With r²SCAN+U, we obtain for Cl2FFe [C2/c] a density of 3.05 g/cm³ and a formation energy with respect to competing phases of 84 meV per atom.

Calculations on MgO4V2 [I-4] with r²SCAN+U yield a net magnetization of 0.57 μB/atom.

Calculations on AsU2 [Pnma] with DFT (r2SCAN) yield a net magnetization of 0.00 μB/atom.

With DFT (r2SCAN), we obtain for AsKLi6Se2 [P4/nmm] a volume per atom of 18.4 Å³ per atom.

Calculations on F6MgRb2Zn [Fm-3m] with hybrid DFT (HSE06) yield a calculated bandgap energy of 8.25 eV.

Calculations on Pd2SnZr2 [P4_2/mnm] with DFT (r2SCAN) yield a net magnetization of 0.00 μB/atom.

Calculations on AgC3HgKN3 [C2/m] with r²SCAN+rVV10 yield a calculated E_g (direct) of 2.74 eV.

With DFT (r2SCAN), we obtain for Be3CoMo2 [P6_3/mmc] a volume per atom of 10.7 Å³ per atom.

With DFT (PBE), we obtain for Ca2Li2Te3 [R-3m] a density of 3.97 g/cm³, a formation energy with respect to competing phases of 0 meV per atom and an energy of cohesion of 3.43 eV per atom.

With r²SCAN+U, we obtain for InMn2O6Sb [R3] a net magnetization of 0.00 μB/atom.

Calculations on LiRhSr2 [Fm-3m] with DFT (r2SCAN) yield a density of 4.41 g/cm³, a formation energy with respect to competing phases of 107 meV per atom, an energy of cohesion of 2.71 eV per atom and a N(E_F) of 0.19 per eV per atom.

Calculations on Hg4SiO4 [I41/a] with DFT (r2SCAN) yield a formation energy from the elements of -1.13 eV per atom.

Calculations on C4CuNa3 [R3m] with DFT (r2SCAN) yield an optical dielectric constant calculated with r2SCAN of 2.82.

Calculations on CdMn4O5 [R-3m] with r²SCAN+U yield a density of 6.02 g/cm³ and a formation energy with respect to competing phases of 10 meV per atom.

Calculations on Sr4Fe2Ga2O11 [Fmmm] with r²SCAN+U yield a density of 5.59 g/cm³ and a N(E_F) of 0.078 per eV per atom.

With r²SCAN+rVV10, we obtain for Bi2O3 [Pnma] a calculated bandgap energy of 2.21 eV. In experiments on Bi2O3 (α), the band gap is 2.85 eV (indirect).